Simulation summary

Compound	Symmetry	Case	Theory	Remark	Result	experiment
BiCa<sub>2</sub>O<sub>6</sub>Sc	Fm-3m, cubic	at the lattice parameters of Sr<sub>2</sub>ScBiO<sub>6</sub>	hybrid DFT (HSE06)	-	computed minimum direct energy gap 3.860 eV	-
AlMg<sub>3</sub>Sc<sub>4</sub>	P4/mmm, tetragonal	-	DFT (r2SCAN)	-	cell volume per atom 22.2 Å³ per atom	-
CoIrSc<sub>4</sub>	P4/mmm, tetragonal	-	optPBE-vdW	-	computed energy band gap 0.00 eV	-
AuMg<sub>2</sub>Zn<sub>3</sub>	R-3m, rhombohedral	-	DFT-PBEsol	-	cell volume per atom 16.4 Å³ per atom	-
Hf<sub>3</sub>O<sub>10</sub>Pb<sub>4</sub>	I4/mmm, tetragonal	-	MACE-MPA-0 (machine-learned potential)	-	formation energy from the elements -2.51 eV/atom	-
Mo<sub>4</sub>Nb<sub>3</sub>Ru	P4/mmm, tetragonal	-	MACE-MPA-0 (machine-learned potential)	-	formation energy from the elements -0.02 eV/atom	-
In<sub>3</sub>La	Pm-3m, cubic	-	DFT-PBEsol	-	formation energy from the elements -0.52 eV/atom	formation enthalpy = -209 kJ/mol (AuCu3 type, 298 K, calorimetry)
Hf<sub>8</sub>PdRu<sub>3</sub>	P4/mmm, tetragonal	-	DFT (r2SCAN)	-	bulk modulus K 153 GPa	-
Mg<sub>4</sub>NiSc<sub>5</sub>	P4/mmm, tetragonal	+2% axial strain in the [001] direction	DFT (LDA)	-	DOS near E<sub>F</sub> (about ±0.2 eV) 1.034 states/eV per atom; energy relative to the unstrained structure 0.909 meV/atom; axial stress under uniaxial loading (tensile positive) 0.715 GPa	-
AgK<sub>5</sub>O<sub>2</sub>Se	P4/mmm, tetragonal	-2% axial strain in the [001] direction	DFT (r2SCAN)	-	energy relative to the unstrained structure 2.107 meV/atom; axial stress under uniaxial loading (tensile positive) -1.252 GPa	-
MgPbSe<sub>2</sub>	P4/mmm, tetragonal	-	DFT (r2SCAN)	-	ρ<sub>calc</sub> 6.916 g/cm³; mean NN distance 3.045 angstrom; lattice parameter along the a axis 3.572 angstrom; c-axis lattice parameter 14.66 angstrom; mean bond length between the Mg site and its 10 nearest neighbours 3.129 angstrom	-
PbCdSeTe	P-4m2	-	DFT-PBEsol	-	cell volume per atom 36.6 Å³ per atom	-
SnSSe	P63mc	+1% biaxial strain in the (0001) plane	DFT (LDA)	without LO-TO splitting	maximum zone-center phonon frequency (no LO-TO splitting) 314 1/cm	-
Ag<sub>2</sub>Pt<sub>3</sub>Ti	Cmmm, orthorhombic	-	BEEF-vdW	-	DOS near E<sub>F</sub> (about ±0.2 eV) 0.456 states/eV per atom	-
C<sub>4</sub>H<sub>6</sub>N<sub>2</sub>Se<sub>2</sub>Ge	Pmmn, orthorhombic	-	rVV10	doubtful: it relaxed to a cell whose proportions differ from the given one's by over 8%	lowest zone-center optical phonon frequency (negative if imaginary) 28.73 1/cm	-
Au<sub>2</sub>Li	Fd-3m, cubic	at the lattice parameters of LiPt<sub>2</sub>	SevenNet-0 (machine-learned potential)	-	lowest zone-center optical phonon frequency (negative if imaginary) -45.59 1/cm	-
Cu<sub>2</sub>IrNi	I4/mmm, tetragonal	-	DFT-PBEsol	-	cell volume per atom 11.9 Å³ per atom	-
Bi<sub>2</sub>In<sub>5</sub>P<sub>2</sub>Sb	C2, monoclinic	(001) biaxial strain, ε = -1.5%	DFT (r2SCAN)	-	energy relative to the unstrained structure 3.766 meV/atom; mean in-plane stress σ<sub>∥</sub> (positive = tensile) -1.276 GPa	-
AgCa<sub>2</sub>Cl<sub>6</sub>Li	R3, rhombohedral	under an applied pressure of 2 GPa	DFT-PBEsol	-	cell volume per atom 22.5 Å³ per atom	-
Cu<sub>5</sub>NiRh<sub>2</sub>	Pmmm, orthorhombic	-	PET-OMat-S (machine-learned potential)	-	Voigt–Reuss–Hill shear modulus 57.91 GPa; polycrystalline Young's modulus (Hill) 156.2 GPa; Poisson's ratio (Hill) 0.349; polycrystalline longitudinal elastic wave velocity v<sub>l</sub> 5.060 km s⁻¹; polycrystalline shear wave velocity 2.437 km s⁻¹; Debye characteristic temperature from elastic data 352.5 K	-
AgLiPbSe<sub>2</sub>	P2/c, monoclinic	-	PET-OMat-S (machine-learned potential)	without LO-TO splitting	maximum zone-center phonon frequency (no LO-TO splitting) 255 1/cm	-
Mn<sub>3</sub>NiSi<sub>4</sub>Y<sub>2</sub>	P-4m2, tetragonal	-	SevenNet-l3i5 (machine-learned potential)	-	lowest zone-center optical phonon frequency (negative if imaginary) 100.1 1/cm	-
CuIn<sub>8</sub>Ni<sub>2</sub>Pd	P422, tetragonal	-	DFT-PBEsol	-	formation energy from the elements -0.19 eV/atom	-
MgNiC2O6	R-3	-	DFT (LDA)	doubtful: it includes the strain energy of another functional's geometry	formation energy from the elements -1.83 eV/atom	-